DFT results

Within DFT (r2SCAN), TiZrSrBaO6 in No. 47 is found to have a density of 5.672 g/cm³, a mean distance to the nearest neighbour of 2.169 Å, a lattice constant a of 4.090 Å, a lattice constant b of 5.735 Å, a lattice constant c of 5.741 Å and a mean distance from the Zr site to its 6 nearest neighbours of 2.077 Å.

Within DFT (PBEsol), In2Ga3AlP6 (indium gallium aluminum phosphide) in No. 8 (-1.5% uniaxial deformation along [010]) is found to have a longest distance from In to its first shell of neighbours of 2.539 Å and a mean transverse strain of 0.363 %.

Within HSE06@PBE, a freestanding sheet of MoW3S7Te (in-plane strain: +1.2%, biaxial) (remark: doubtful) is found to have an electron affinity of 3.53 eV.

CaPbTi2O6 (calcium lead titanium oxide) in No. 38 was studied in DFT (PBE), where its lowest optical phonon at the zone centre (negative if imaginary) equals 81.39 cm⁻¹, its mean electronic relative permittivity equals 5.465 and its long-wavelength refractive index (mean over directions) equals 2.338.

Within MACE-MPA-0 (machine-learned potential), SiPdGe in No. 129 is found to have a lowest optical phonon at the zone centre (negative if imaginary) of -143.7 cm⁻¹.

Within PW91, Sc3AlO6 (scandium aluminum oxide) in No. 8 (lattice parameters set to Ga3AlO6 values) is found to have a computed smallest direct gap of 4.642 eV.

HCrO2 in No. 62 was studied in r2SCAN+rVV10, where its net moment equals 0.75 μB per atom.

Al3InPAs3 in No. 6 was studied in DFT (PBEsol), where its energy of formation equals -0.38 eV per atom.

Within DFT (LDA), CoNiSi (cobalt nickel silicide) in No. 38 is found to have a net moment of 0.07 μB per atom.

Within DFT (PBEsol), BiTiScLaO6 in No. 6 (under 2 GPa pressure) is found to have a longest distance from O to its first shell of neighbours of 2.200 Å and a change in volume of -1.816 %.

Within PBE+U, Mn4OF6 in No. 68 is found to have a largest spin moment on one atom of 4.660 μB.

Within DFT (PBE), MgSnN2 in R3m is found to have an energy of formation of -0.22 eV per atom.

Within HSE06@PBE, ordered Mg0.5Zn0.5O in No. 156 (+3.6% (0001) biaxial strain) is found to have a computed band gap of 3.34 eV. In experiments on Mg0.5Zn0.5O (alloy), the band gap is 4.5 eV (film).

In2Ga2AlSb5 (indium gallium aluminum antimonide) in No. 160 (+1.5% (0001) biaxial strain) was studied in DFT (PBE) (remark: without LO-TO splitting), where its top optical phonon equals 296 cm⁻¹.

Within SevenNet-l3i5+D3(BJ) (machine-learned potential), ZrHfCl4F4 in No. 3 is found to have an energy of formation of -2.77 eV per atom.

Within DFT (PBE), PtFeCo3Ni3 intermetallic in No. 99 is found to have a volume of 11.7 Å³ per atom.

ordered CdS0.5Se0.5 in No. 156 (+0.75% uniaxial deformation along [0001]) was studied in PET-OMAD-S (machine-learned potential) (remark: without LO-TO splitting), where its top optical phonon equals 259 cm⁻¹.

NbSiC2 in No. 186 was studied in DFT (PBEsol), where its lowest optical phonon at the zone centre (negative if imaginary) equals 84.22 cm⁻¹.

Within DFT (r2SCAN), GeSi15 in Amm2 (+1% biaxial strain in the (010) plane) is found to have a lattice constant a of 7.794 Å, a lattice constant b of 7.677 Å, a lattice constant c of 11.00 Å, a density of 2.491 g/cm³, a mean distance to the nearest neighbour of 2.363 Å and a shortest distance from Ge to its first shell of neighbours of 2.399 Å.

Within GFN1-xTB (tight binding), WNbSSe3 in No. 156 is found to have a density of states within about 0.2 eV of the Fermi level of 0.784 states/eV per atom, a shear modulus (Hill average) of 15.00 GPa, a Young's modulus (Hill average) of 41.06 GPa, an elastic constant C11 of 112.9 GPa, an elastic constant C12 of 37.62 GPa and an elastic constant C13 of 19.24 GPa.

Within PBE+U, NaMn7O12 (sodium manganese oxide) in No. 204 is found to have an energy of formation of -1.95 eV per atom.

Within RPBE, Ag5NiSn2 intermetallic in No. 25 is found to have a density of states within about 0.2 eV of the Fermi level of 0.344 states/eV per atom.

ordered ZnTe0.5S0.5 in No. 8 was studied in rev-vdW-DF2, where its computed smallest direct gap equals 1.257 eV.

Within PBE+D3(BJ), TlSbO2 in No. 99 (-0.75% (001) biaxial strain) (remark: without LO-TO splitting) is found to have a top optical phonon of 467 cm⁻¹.